Bi1 Cr2 Ge1 O8 [Cmmm]; r2SCAN+U; bismuth 6s density of states at the Fermi energy per eV per bismuth atom: 0.005; bismuth 6p density of states at the Fermi energy per eV per bismuth atom: 0.013; chromium 3d density of states at the Fermi energy per eV per chromium atom: 0.62; germanium 4s density of states at the Fermi energy per eV per germanium atom: 0.004; germanium 4p density of states at the Fermi energy per eV per germanium atom: 0.021; oxygen 2p density of states at the Fermi energy per eV per oxygen atom: 0.18
Ca2 Mg1 Pd1 [P4/mmm]; DFT (r2SCAN); calcium 3d density of states at the Fermi energy per eV per calcium atom: 0.69; palladium 4d density of states at the Fermi energy per eV per palladium atom: 0.095